Calculated properties

amorphous multicomponent oxide with In, Ga and Zn cations in a mole ratio of 1:4:1, O atom (bonded to 1 Ga and 2 Zn; 2.40 Å from the defect) at an O vacancy (charge 0; the missing O was bonded to 1 In, 1 Ga and 1 Zn; nearest metals In at 2.3 Å, Zn at 2.3 Å, Ga at 2.6 Å, Ga at 2.6 Å and Zn at 3.2 Å) | HSE06 on r2SCAN geometries (remark: such values missed their lab check; a learned potential made the glass; it may ionize in a larger cell; includes a lasting rearrangement of the glass) | ¹⁷O quadrupolar coupling constant C_Q: 4.86 MHz
a-InGaO (In:Ga = 1:5), O atom (bonded to 1 In and 2 Ga; 2.86 Å from the defect) at an O vacancy (charge +2; the missing O was bonded to 1 In and 2 Ga; nearest metals Ga at 2.2 Å, Ga at 2.4 Å, Ga at 2.8 Å, Ga at 2.8 Å and In at 2.9 Å) | r2SCAN (remark: such values missed their lab check; a learned potential made the glass; the sign means little, as η is near 1) | ¹⁷O quadrupolar coupling constant C_Q: 4.73 MHz | electric field gradient asymmetry parameter: 0.90
a-InGaO (In:Ga = 1:2), O atom (bonded to 2 In and 1 Ga; to 3 In and 1 Ga without the defect; 3.96 Å from the defect) at an O vacancy holding one H (charge -1; as H on metal; the missing O was bonded to 3 In and 1 Ga; nearest metals Ga at 1.8 Å, In at 2.2 Å, In at 2.4 Å, In at 2.7 Å and Ga at 2.8 Å) | HSE06 on r2SCAN geometries (remark: such values missed their lab check; a learned potential made the glass; metals trap two of the electrons, and in HSE06 such forms are almost never as stable as charge +1; includes a lasting rearrangement of the glass) | ¹⁷O quadrupolar coupling constant C_Q: 5.74 MHz
amorphous Ga-Zn oxide (Ga:Zn = 2:1), O atom (bonded to 2 Ga and 1 Zn; 2.81 Å from the defect) at interstitial H (charge -1; as H on metal; nearest metals Ga at 1.5 Å, Ga at 2.5 Å, Ga at 2.8 Å, Ga at 3.0 Å and Ga at 3.1 Å) | r2SCAN (remark: such values missed their lab check; a learned potential made the glass; usually not the lowest form at this charge) | ¹⁷O quadrupolar coupling constant C_Q: 4.68 MHz | electric field gradient asymmetry parameter: 0.46
amorphous Ga-Zn oxide (Ga:Zn = 1:5), O atom (bonded to 4 Zn at 1.95 to 2.06 Å) (the lower in coupling of 2 such), defect-free, quenched sample 6 | HSE06 on r2SCAN geometries (remark: such values missed their lab check; a learned potential made the glass) | ¹⁷O quadrupolar coupling constant C_Q: -1.77 MHz
a-InZnO (In:Zn = 2:1), O atom (bonded to 3 In and 1 Zn; 3.16 Å from the defect) at an O vacancy holding one H (charge -1; as H on metal; the missing O was bonded to 2 In and 1 Zn; nearest metals In at 1.4 Å, In at 2.0 Å, Zn at 3.1 Å, Zn at 3.2 Å and In at 3.7 Å) | HSE06 on r2SCAN geometries (remark: such values missed their lab check; a learned potential made the glass; metals trap two of the electrons, and in HSE06 such forms are almost never as stable as charge +1; includes a lasting rearrangement of the glass) | ¹⁷O quadrupolar coupling constant C_Q: 2.40 MHz
amorphous multicomponent oxide with In, Ga and Zn cations in a mole ratio of 2:3:1, O atom (bonded to 2 In and 1 Ga; 2.67 Å from the defect) at interstitial H (charge -1; as a hydroxyl; nearest metals Ga at 2.5 Å, In at 2.6 Å, In at 2.7 Å, In at 3.0 Å and In at 3.2 Å) | LAK on r2SCAN geometries (remark: such values missed their lab check; a learned potential made the glass; it may ionize in a larger cell; metals trap two of the electrons, and in HSE06 such forms are almost never as stable as charge +1) | ¹⁷O quadrupolar coupling constant C_Q: 4.24 MHz
amorphous Ga-Zn oxide (Ga:Zn = 1:1), O atom (bonded to 1 Ga and 2 Zn at 1.81 to 1.96 Å), defect-free, quenched sample 3 | r2SCAN (remark: such values missed their lab check; a learned potential made the glass) | ¹⁷O quadrupolar coupling constant C_Q: 4.98 MHz | electric field gradient asymmetry parameter: 0.47
amorphous multicomponent oxide with In, Ga and Zn cations in a mole ratio of 3:2:1, O atom (neighbours Ga at 1.90 Å (which has 5 O), Zn at 1.99 Å (5 O), In at 2.10 Å (6 O); 2.47 Å from the defect) at an O vacancy (charge 0; the missing O was bonded to 1 In and 2 Ga; nearest metals Ga at 1.5 Å, Ga at 1.7 Å, In at 2.7 Å, Ga at 3.3 Å and Zn at 3.6 Å) | r2SCAN (remark: such values missed their lab check; a learned potential made the glass) | ¹⁷O quadrupolar coupling constant C_Q: 5.32 MHz | electric field gradient asymmetry parameter: 0.09
a-InZnO (In:Zn = 5:1), O atom (bonded to 3 In; 2.88 Å from the defect) at interstitial H (charge -1; as a hydroxyl; nearest metals In at 2.7 Å, In at 2.7 Å, In at 2.9 Å, In at 3.3 Å and In at 3.3 Å) | HSE06 on r2SCAN geometries (remark: such values missed their lab check; a learned potential made the glass; metals trap two of the electrons, and in HSE06 such forms are almost never as stable as charge +1; includes a lasting rearrangement of the glass) | ¹⁷O quadrupolar coupling constant C_Q: 3.58 MHz
amorphous Ga-Zn oxide (Ga:Zn = 5:1), O atom (bonded to 2 Ga and 1 Zn; 3.15 Å from the defect) at interstitial H (charge -1; as a hydroxyl; nearest metals Ga at 2.3 Å, Ga at 2.3 Å, Zn at 3.0 Å, Ga at 3.0 Å and Ga at 3.1 Å) | r2SCAN (remark: such values missed their lab check; a learned potential made the glass; the structure isn't a minimum in HSE06; metals trap two of the electrons) | ¹⁷O quadrupolar coupling constant C_Q: 5.08 MHz | electric field gradient asymmetry parameter: 0.49
non-crystalline Ga₂O₃, O atom (bonded to 3 Ga at 1.81 to 1.95 Å), defect-free, quenched sample 5 | r2SCAN (remark: such values missed their lab check; a learned potential made the glass) | ¹⁷O quadrupolar coupling constant C_Q: 3.98 MHz | electric field gradient asymmetry parameter: 0.59